First-principles data

Calculations on Fe5Co6Pt2Ni (space group P4mm) (uniaxial strain ∥ [110]: -1.5%) with PET-OMat-S (machine-learned potential) yield a volume of 12.0 Å³ per atom.